Calculated properties

Ir2P (Fm-3m), Te substituting for P, 1 in 8
functional: DFT-r2SCAN
substitution energy: 3.09 eV

Hf2NbTi5Si8 (Pmm2), Na substituting for Hf (site 1 of 2), 1 in 4
functional: DFT-r2SCAN
substitution energy: 2.20 eV

Ga$_{4}$TeSe$_{2}$S (P3m1), antimony atom occupying a tellurium lattice site, on 1 of 4 sublattice sites
functional: PBE+D3(BJ)
substitution energy: 1.00 eV

gallium(II) sulfide, antimony atom occupying a sulfur lattice site in a sheet, on 1 of 18 sublattice sites
functional: DFT-PBE
substitution energy: 2.54 eV

half-Heusler PtMnSb, germanium atom occupying an antimony lattice site, on 1 of 8 sublattice sites
functional: DFT-PBE
substitution energy: 0.27 eV

chalcopyrite ZnSnP2 (I-42d), Sb substituting for Sn, 1 in 8
functional: DFT-r2SCAN
substitution energy: 1.44 eV

Al$_{3}$GaMg$_{2}$O$_{8}$ (R-3m), cobalt atom occupying an aluminum lattice site, on 1 of 6 sublattice sites
functional: DFT-PBE
remark: doubtful: it includes the strain energy of another functional's geometry
substitution energy: 5.09 eV

cubic SrTiO3 (Pm-3m), Ta substituting for Ti, 1 in 8
functional: AM05
remark: doubtful: it includes the strain energy of another functional's geometry
substitution energy: 0.65 eV